Sr2CuO3 (space group Immm) by rev-vdW-DF2 => electronic density of states near the Fermi level (within about 0.4 eV) 0.128 states/eV per atom